Simulation summary

Compound & Symmetry & System & Theory & Remark & Result \\
\hline
CdHg2S3 & Imm2 & (010) surface, 12.4 Å film & r2SCAN+rVV10 & - & E_vac − E_CBM 5.03 eV \\
LiSr₃IrO₆ & R-3c, no. 167 & Ru_Ir, 1 of 4 replaced & DFT-r2SCAN & doubtful & substitution energy -1.21 eV \\
D03 Fe3Ga & Fm-3m & - & PBEsol+DMFT & - & maximum long-time d-shell magnetic moment in the paramagnetic phase 2.354 Bohr magnetons; highest instantaneous on-site magnetic moment of the d electrons 2.631 Bohr magnetons \\
SrCa₈Pd₆ & R-3, no. 148 & - & DFT-PBEsol & - & ΔHf -0.51 eV/atom \\
Mn₆Fe₃Co₂Ni & Cm, no. 8 & - & MEAM (force field) & - & B0 164 GPa \\
Cd₃HgZn₂Se₆ & Cm, no. 8 & Va_Zn⁰ (site 2 of 2), 36-atom simulation cell & DFT-HSE06 & - & calculated widest band gap in the vicinity of the Fermi level 1.454 eV; calculated E_LUMO − E_HOMO 0.000 eV \\
FrLiPo & P4/nmm & - & PET-MAD-S 1.6 (machine-learned potential) & - & ΔHf -1.04 eV/atom \\
zinc-blende BP & F-43m & Te substituting for B, 1 in 27 & DFT-r2SCAN & doubtful: the moment doesn't fit the electron count, so bands are partly filled on this k-mesh & total magnetic moment per cell 0.776 Bohr magnetons; largest local magnetic moment (spin contribution) 0.067 Bohr magnetons \\
MoGa3 & P42/mnm & Zn substituting for Ga (3-fold site), 1 in 24 & DFT-HSE06 & doubtful: it includes the strain energy of another functional's geometry & substitution energy 1.09 eV \\
(10-10)-oriented Ca₄Pt₃Ag surface & R-3m, no. 166 & 5.7 Å thick film & DFT-r2SCAN & - & ⟨dNN⟩ 2.815 Å; film thickness (nucleus to nucleus) 4.661 Å; shortest interatomic distance d_min 2.697 Å \\
YRuGa & P-6m2, no. 187 & Va_Ru⁰, 36-atom supercell, elemental reference states & DFT-r2SCAN & - & E_form 0.98 eV \\
ZrSnS₄ & C2/m, no. 12 & ultrathin sheet, 1-layer-thick film & TASK & - & electron effective mass m* 0.97 mₑ \\
Au₂CuSn₃ & Cmcm, no. 63 & - & DFT-PBEsol & - & density of states N(E) averaged over approximately EF ± 0.4 eV 0.368 states/eV per atom \\
(11-20)-oriented FeCo₂Ni surface & R3m, no. 160 & 4.9 Å thick film & BLYP & - & density of states N(E) averaged over approximately EF ± 0.2 eV 1.118 states/eV per atom; spin polarization near EF -68.67 %; largest local magnetic moment (spin contribution) 3.003 Bohr magnetons \\
Ni7Cu2 & P-62m & (10-10) surface, 5.9 Å film & EAM (force field) & - & surface energy γ 2.83 J m⁻² \\
LiAgSO4 & I-4 & Hg substituting for Ag, 1 in 5 & DFT-r2SCAN & - & total magnetic moment per cell 1 Bohr magnetons; largest local magnetic moment (spin contribution) 0.452 Bohr magnetons \\
CsFeMo₂O₈ & P-3, no. 147 & Csᵢ⁰, 36-atom simulation cell & DFT-r2SCAN & not the ground state & maximum atomic displacement in the host lattice 0.246 Å \\
Ti₂MoC₂Si & P3m1, no. 156 & - & DFT-HSE06 & - & density of states N(E) averaged over approximately EF ± 0.4 eV 0.314 states/eV per atom \\
KLiZnTe₂ & C2/m, no. 12 & - & SevenNet-0 (machine-learned potential) & - & lowest zone-center optical phonon frequency (negative if imaginary) 30.94 cm^-1 \\
GaSn₂Sb & I-42d, no. 122 & Cd_Ga, 1 of 8 replaced & SevenNet-l3i5 (machine-learned potential) & - & substitution energy 0.32 eV \\
(100)-oriented Ba₂MgBi₂ surface & Cmc2₁, no. 36 & 7.5 Å thick film & DFT-HSE06 & - & surface energy γ 0.65 J m⁻² \\
VCr2Mn & F-43m & - & r2SCAN+rVV10 & doubtful & mean atomic volume 12.9 Å3/atom \\
NbMo₂Pt₄Al₄ & Cm, no. 8 & - & r2SCAN+rVV10 & doubtful: the average over energy may be far from the value at the Fermi level itself, and can even change the other way & density of states N(E) averaged over approximately EF ± 0.4 eV 0.509 states/eV per atom \\
Zr₈In₂C₃N₃ & P-3m1, no. 164 & Va_C⁰ (site 2 of 2), 48-atom simulation cell & DFT-r2SCAN & - & mean radial displacement of the defect's first coordination shell (positive outward) 0.071 Å; maximum atomic displacement in the host lattice 0.086 Å \\